At the DD-PBE0 on HSE06 geometries level, the tungsten-vacancy pair (W_{In}–V_{In}) in bixbyite In2O3 (charge +1, spin 1/2, on the In site with 6 O at a mean 2.18 Å and the In site with 6 O at a mean 2.19 Å, about C1 symmetry, nucleus: In with 6 O at 2.11 to 2.22 Å, 2.16 Å from the atom with the most spin) (remark: this charge is never the stable one; the isotropic part lacks core polarization) shows a ¹¹⁵In isotropic hyperfine constant of -123 MHz and a ¹¹⁵In dipolar hyperfine coupling T (A∥ = A_iso + 2T) of -1.97 MHz.